Simulation summary

compound	case	method	remark	quadrupole coupling C_Q of ⁷¹Ga [MHz]	field-gradient asymmetry η
amorphous InGaZnO4	Ga atom (bonded to 4 O; to 5 O without the defect; 1.09 Å from the defect) at an O vacancy (charge 0; the missing O was bonded to 2 Ga and 1 Zn; nearest metals Ga at 1.1 Å, Zn at 2.1 Å, Ga at 2.8 Å, Ga at 3.0 Å and Ga at 3.2 Å)	r²SCAN	such values missed their lab check; a learned potential made the glass; the sign means little, as η is near 1	-21.7	0.96